## OsRuFe2P8 (space group C2/m), [001] axis strained uniaxially by -1%
HSE06 results
volume: 13.3 Å³/atom